[HSE06 on r2SCAN geometries] a-In–Ga–Zn–O with cation ratio In:Ga:Zn = 3:2:1, O atom (bonded to 2 In and 2 Ga at 1.90 to 2.41 Å), undefected host, quenched structure no. 3 (remark: such values missed their lab check; a learned potential made the glass): oxygen-17 quadrupolar coupling C_Q = -4.14 MHz
[CCSD(T)//ωB97X-D3(BJ)] gaseous HfCl3(NSi2H6), name: trichloro(disilylamido)hafnium (remark: not checked against measurements): first vertical ionization energy = 10.42 eV, IE_ad = 9.63 eV, VEA = 0.12 eV, electron affinity (adiabatic) = 0.98 eV, vertical detachment energy of the anion = 2.21 eV
[LDA on rescaled PBEsol geometries] (3 3 1)-oriented cubic NTi surface (space group Fm-3m), stepped surface vicinal to Ti-ended (111), unreconstructed, first excited edge termination in PBEsol at mid-range μ, 2-fold coordinated Ti as least-coordinated atom, 0.33 fewer N atoms per period than bulk and terraces (remark: not checked against measurements): surface energy σ (chemical potentials midway between the pure elements' limits) = 4.8 J m⁻²
[optB88-vdW//rev-vdW-DF2] Si₃H₈* → SiH₃SiH₂SiH₂* + H* step on Si-terminated NiSi₂(111) at a CO precoverage of 7.8 nm⁻², simulation cell of 1.15 nm² in the surface plane (remark: the same calculation in rev-vdW-DF2 missed its lab check on clean surfaces' barriers; the surface itself rearranges; the layer rearranges into a lower form than its reference; an adsorbed state may be short-lived; the layer has a lower arrangement that the search missed; counts from the reactant's rearranged layer; the top may be too high, as its layer is in a higher form than the reactant's; the layer is metastable): forward activation barrier from the adsorbed reactant = 0.73 eV
[r2SCAN ΔSCF on r2SCAN+rVV10 geometries] hydroxylated anatase TiO₂(001) at a terminal OH coverage of 4.7 nm⁻², surface Ti atom (bonded to 6 O; 1.4 Å below the adsorbate-free surface's top heavy atom) beside intact adsorbed HfI4, adsorbed at a surface density of 0.78 × 10¹⁴ per cm² (remark: its lab check passed, but had no case like this; the real surface's full reconstruction is left out; less sure, as electrons probably drifted into a level that the hole pulls down; less sure for a transition metal in a compound): Ti 2p3/2 binding energy shift relative to the substrate peak = -0.56 eV, core-hole screening contribution to the Ti 2p3/2 BE shift relative to the substrate signal = 0.20 eV
[TASK] interstitial O near the interface of amorphous HfO2 on amorphous InGaZnO4, 5.5 Å into the amorphous HfO2 from interface 2, bonded to 2 Hf + 1 O at charge +2, bonded to 3 Hf at charge -2 (remark: one site in one model; one charge is only metastable; the glass itself may hold the carrier; the defect moves or rebonds away from this site; its depth differs with its charge; the same calculation in HSE06 missed its lab check): ε(+1/0) − E_VBM, a-InGaZnO₄ = 0.19 eV
[hybrid DFT (HSE06)] beta-N₄Si₃ (space group P6₃/m), Si_N-Ti_Si complex, charge +3, spin 1, on the N site with 3 Si at a mean 1.74 Å, about Cs symmetry, nucleus: Ti with 6 N at 2.47 to 2.61 Å and 3 Si at 2.71 to 2.80 Å, part of the defect and with the most spin (remark: not checked against measurements): e²qQ/h of ⁴⁷Ti = 20.7 MHz, nuclear quadrupole coupling asymmetry η = 0.64
[r2SCAN+rVV10] Al₂SiO₅ with an amorphous structure, reaction Al-O + NH3 → Al-NH2 + H-O of one molecule with one Al-O bond, at one 1.72 Å bond picked for a low transition state and for a low product, with the attacked Al bonded to 4 O, and the leaving O to 2 Al at an angle of 169° to the bond, in the product (remark: a learned potential made the glass; other bonds change too; the attacked bond doesn't fully break): Al···O separation of the attacked centre and the leaving atom = 1.86 Å, separation between the Al under attack and the incoming molecule's N = 1.91 Å, distance d(N–H) between the molecule's N and the H being transferred = 3.86 Å, distance between the leaving O and the transferred H = 0.99 Å
[r2SCAN+rVV10] Si(100)-(2×1) with every dimer capped by one OH and one H, the OH groups aligned on one side of the row, C atom (in a molecule with no bond to the surface; bonded to 3 H and C) of intact adsorbed EtCOOH, adsorbed at a surface density of 0.85 × 10¹⁴ per cm² (remark: the surface is metastable, as it has a lower form; at best metastable, as a reacted form is lower): bond distance R(C–H) = 1.09 Å, length of the C–C bond = 1.52 Å, z coordinate relative to the highest non-hydrogen atom of the slab without adsorbate = 2.6 Å
[PBEsol ΔSCF on r2SCAN+rVV10 geometries] clean Co(0001), Mo atom (in ClMoO2; bonded to 2 O and Cl, and to Co of the surface) of the adsorbed product of the step MoO2Cl2 → MoO2Cl* + Cl*, adsorbed at a surface density of 1.19 × 10¹⁴ per cm² (remark: its lab check passed, but had no case like this; its calibration, in a metal, may not carry over; the product may have lower forms; less sure for a transition metal in a compound): Mo 3d5/2 binding energy (referenced to the Fermi level, calibrated to one measured line) = 229.23 eV
[HSE06 on r2SCAN geometries] amorphous Ga2O3, Ga atom (bonded to 4 O; 3.86 Å from the defect) at interstitial H (charge -1; as H on metal; nearest metals Ga at 1.5 Å, Ga at 2.6 Å, Ga at 3.4 Å, Ga at 3.4 Å and Ga at 3.5 Å) (remark: such values missed their lab check; a learned potential made the glass; usually not the lowest form at this charge): ⁷¹Ga C_Q = 26.5 MHz
[transition-state theory on rev-vdW-DF2//r2SCAN+rVV10] a-SiO₂ (1.4 free OH nm⁻²), etch step (*O)3Si(OH) + HF(g) + HF(g) → (*O)3SiF + HF(g) + H2O(g) (HF replacing OH, with a second HF as the proton's relay), Si site with initial Si-O bond lengths of 1.62, 1.64, 1.64 and 1.66 Å, cleavage of the 1.62 Å bond, 1.45 nm² surface cell (remark: r2SCAN+rVV10 missed its lab check on barriers; one patch of a glass that a learned potential made; one site of one small amorphous model; other bonds change too; the surface is metastable, as it has a lower form): log₁₀ of the surface reaction rate constant k (s⁻¹) from the adsorbed state at 25 °C = -2.5, log₁₀ of the surface reaction rate constant k (s⁻¹) from the adsorbed state at 250 °C = 3.5, log₁₀ of the surface reaction rate constant k (s⁻¹) from the adsorbed state at 600 °C = 6.6
[DFT (r2SCAN)] a-In–Ga–Zn–O with cation ratio In:Ga:Zn = 10:1:1, O atom (bonded to 3 In; to 4 In without the defect; 3.91 Å from the defect) at interstitial H (charge +1; as a hydroxyl; nearest metals In at 2.4 Å, In at 2.6 Å, In at 2.7 Å, In at 2.8 Å and In at 3.1 Å) (remark: not checked against measurements; a learned potential made the glass; without the cell's charged background, about 0.2 eV higher per unit of positive charge; with the core hole its sign may differ): initial-state O 1s core-level binding energy shift relative to the O average in the defect-free film = 0.05 eV, change in the atom's initial-state O 1s binding energy on introducing the defect = -0.08 eV
[harmonic transition-state theory on optB88-vdW//rev-vdW-DF2] decomposition of SiHCl₃* to SiHCl₂* + Cl* over silicon-terminated TaSi₂(10-12) with preadsorbed iodine (6.5 atoms/nm²), simulation cell of 1.53 nm² in the surface plane (remark: the same calculation in rev-vdW-DF2 missed its lab check on clean surfaces' barriers; the surface itself rearranges; an adsorbed state may be short-lived; the layer rearranges into a higher form than its reference, and a lower one may exist; the search may have missed a lower arrangement of the layer): log10 of the forward rate constant in s⁻¹ at 200 °C = -19.6, log10 of the forward rate constant in s⁻¹ at 300 °C = -14.1, log10 of the forward rate constant in s⁻¹ at 400 °C = -10.3
[HSE06 on r2SCAN geometries] amorphous ternary oxide containing indium and gallium in a mole ratio of 1 to 2, O atom (bonded to 2 In and 1 Ga at 1.82 to 2.12 Å), undefected host, quenched structure no. 6 (remark: such values missed their lab check; a learned potential made the glass): oxygen-17 quadrupolar coupling C_Q = 5.19 MHz
[DFT (r2SCAN)] a-In–Ga–Zn–O with cation ratio In:Ga:Zn = 4:1:1, In atom (bonded to 5 O; 3.91 Å from the defect) at interstitial H (charge +1; as a hydroxyl; nearest metals Ga at 2.7 Å, In at 2.7 Å, In at 2.8 Å, In at 2.9 Å and In at 3.0 Å) (remark: such values missed their lab check, which had only other elements; a learned potential made the glass; includes a lasting rearrangement of the glass): ¹¹⁵In NMR quadrupolar coupling parameter C_Q = -360 MHz, asymmetry parameter of the nuclear quadrupole interaction = 0.54
[PBE0-D3(BJ)/SMD//B3LYP-D4 with no outer waters] aqueous conversion of [SiO(C6H5O)(OH)2]⁻ (tetrahedral, singlet, ligand bound by 1 phenolic O) to [Si(C6H5O)(OH)4]⁻ (trigonal bipyramidal, singlet, ligand bound by 1 phenolic O), balanced by liquid water; ligand, in any protonation state: phenolate (remark: not checked against measurements): change in standard Gibbs free energy at 25 °C = 2.6 kJ mol⁻¹
[r2SCAN on r2SCAN+rVV10 geometries] amorphous SiOₓ with x = 1.5 (modelled as Si44O66), one Ar atom, at one cell's lowest site, centred 3.01 Å from the nearest atom of the undisturbed glass, closest contact Ar to O 3.06 Å (remark: not checked against measurements; the glass is a bond-switching model): insertion energy (from the gas phase, negative when bound) = -0.04 eV
[optB88-vdW//rev-vdW-DF2] H₂O coadsorbed with EtCp on Rh(211) (EtCp preadsorbed at 1.7 nm⁻²), simulation cell of 1.78 nm² in the surface plane (remark: the same calculation in rev-vdW-DF2 missed its lab check on clean surfaces): ΔE_ads (negative for stable adsorption) = -0.62 eV
[harmonic transition-state theory on RPBE//rev-vdW-DF2] CH₃N(ads) → CH₃(ads) + N(ads) on Al-terminated NiAl(100): log10 of the forward rate constant in s⁻¹ at 200 °C = -3.3, log10 of the forward rate constant in s⁻¹ at 300 °C = -0.2, log10 of the forward rate constant in s⁻¹ at 400 °C = 2.0, log10 of the reverse rate coefficient in s⁻¹ per surface site at 300 °C, for unit coverages of the reacting species = -9.3
[PBEsol on r2SCAN+rVV10 geometries] short-circuited TiN(111)/Hf₀.₅Zr₀.₅O₂(001)/TiN(111) capacitor with a polar Pca2_1 film and Ti-terminated electrodes, 8 cation planes thick, ordered alloy, rock-salt TiN strained to fit the film, abrupt single-domain model, polarization counted from cubic fluorite, with Ta in place of all the outermost cations and 1/2 O added for each outermost cation at its top interface, polarized away from the top interface (remark: not checked against measurements; the film became distorted at an interface; the reference film became distorted at an interface): n-type Schottky barrier shift at the top interface with respect to the stoichiometric case = 0.35 eV
[RPBE at r2SCAN's lattice] monoclinic O₂Zr, Si_Zr-V_O complex, charge +2, at a 4-fold site of O and a 3-fold site of O, C1 symmetry, local vibrational mode: the 2nd highest of 2 (remark: its lab check passed, but had no case like this; may lie within the host's longitudinal optical band): harm. freq. = 810 cm^-1
[r2SCAN+rVV10] bulk CuCl crystal (space group F-43m), etch reaction CuCl(s) + en(g) → CuCl(en)(g) (en = ethylenediamine): overall reaction energy, normalised to the number of atoms removed = 0.44 eV
[r2SCAN ΔSCF on r2SCAN+rVV10 geometries] bare Pd(111), C atom (in C5H5Mg; bonded to H, 2 C and Mg; one of 5 alike) of reacted MgCp2 (split into C5H5Mg (on Pd) and C5H5 (on Pd)), coverage 0.95 per nm² (remark: not checked against measurements; other products may be lower): initial-state part of the C 1s shift (relative to C bonded to H, 2 C and Mg in gaseous MgCp2, after adding the adsorbate-free surface's work function) = 0.92 eV